Computed values

When monoclinic C14H18Ag2Cl4N2 (space group No. 12) is calculated with HSE06+D3, the mean distance from the Ag site to its first shell of neighbours is 2.243 Å.

We ran GGA-PBEsol on monoclinic Ag4Hf2Se5S (space group No. 6) and found that its mean distance from the Ag site to its first shell of neighbours is 2.858 Å.